Simulation summary

With HSE06, we obtain for a (11-20)-oriented CsBr surface [P6_3/mmc, #194] (12.4 Å film) an E_surf of 0.16 J/m².
With r2SCAN+D3(BJ)-ATM, we obtain for neutral Y(Bi) in K2YBiS4 [P2/m, #10] (32-atom cell, from the pure elements) a ΔEf of -5.07 eV.
Calculations on a (110)-oriented VMoFe2 surface [P4/mmm, #123] (7.7 Å film) with PBEsol+DMFT yield a maximum long-time d-shell magnetic moment in the paramagnetic phase of 0.550 μ_B, a max. instantaneous d moment of 1.983 μ_B and a QP mass enhancement of 1.548.
Calculations on the (11-20) surface of KPF6 [R-3] (3.7 Å film) with r²SCAN yield a mean nearest-neighbour distance of 1.756 Å, a film thickness measured between the outermost atomic centers of 2.276 Å and a shortest interatomic distance of 1.610 Å.
Calculations on a (10-10)-oriented CoNi3 surface [R-3m, #166] (4.9 Å film) with HSE06 (remark: doubtful: the cells may be in different spin or electronic states, so their differences needn't come from the stated change) yield a vacuum work function of 4.18 eV.
Calculations on neutral Al(As) (site 2 of 6) in GaAl6As6Sb [Cm, #8] (42-atom cell) with HSE06 yield a total spin moment ms of the cell of 2 μ_B and a maximum local spin moment of 0.157 μ_B.
With GGA-PBEsol, we obtain for a (101)-oriented CaNi4Sn2 surface [I4/mcm, #140] (10.9 Å film) an E_surf of 1.44 J/m².
Calculations on neutral v(Sn) in SrMnSn [P4/nmm, #129] (24-atom cell) with GGA-PBEsol yield a maximum local spin moment of 3.757 μ_B.